DFT results

compound & symmetry & theory & result \\
\hline
W$_3$Ir$_2$N & No. 213 & DFT (r2SCAN) & plasma frequency 2.62 eV; rms Fermi velocity 2.22 ×10⁵ m/s; resistivity times mean free path 17.0 ×10⁻¹⁶ Ω m² \\
Ta$_2$RuAu & No. 139 & DFT (r2SCAN) & plasma frequency 6.11 eV; rms Fermi velocity 5.86 ×10⁵ m/s; resistivity times mean free path 8.24 ×10⁻¹⁶ Ω m²; lowest plasma frequency 5.84 eV; highest plasma frequency 6.24 eV; resistivity times mean free path along best axis 7.92 ×10⁻¹⁶ Ω m² \\